hydrogenated amorphous silicon carbonitride (SiCN:H) with 21% H (modelled as Si46N32C26H28), reaction Si-H + HBr → Si-Br + H2 of one molecule with one Si-H bond, at one 1.49 Å bond picked for a low transition state, with the attacked Si bonded to H at 1.49, N at 1.77, C at 2.01 and C at 2.08 Å, and the leaving H to 1 Si, in the product
functional: r2SCAN+rVV10
remark: the glass is a bond-switching model; the molecule splits at another bond first
distance from the attacked Si to the molecule's Br: 2.30 Å

amorphous hydrogenated silicon with 10 at.% hydrogen content (simulated as H12Si108), reaction Si-H + HBr → Si-Br + H2 of one molecule with one Si-H bond, at one 1.5 Å bond picked as typical, with the attacked Si bonded to 2 H and 2 Si, and the leaving H to 1 Si, in the product
functional: r2SCAN+rVV10
remark: a learned potential made the glass; the molecule splits at another bond first
distance from the attacked Si to the molecule's Br: 2.22 Å

amorphous hydrogenated silicon carbide (a-SiC:H) containing 42 at.% hydrogen (Si40C44H60 model), reaction Si-CH3 + HBr → Si-Br + CH4 of one molecule with one Si-CH3 bond, at one 1.88 Å bond picked for a low transition state, with the attacked Si bonded to 4 C, and the leaving C to 3 H and 1 Si at angles of 106°, 108° and 120° to the bond, in the product
functional: r2SCAN+rVV10
remark: the glass is a bond-switching model
distance from the attacked Si to the molecule's Br: 2.28 Å